DFT results

1. BaCdSbP in No. 129: DFT (PBEsol) V/N 27.3 Å^3/atom
2. lithium gadolinium iridium hydride LiGdIrH6 in No. 216: r2SCAN meta-GGA V/N 9.4 Å^3/atom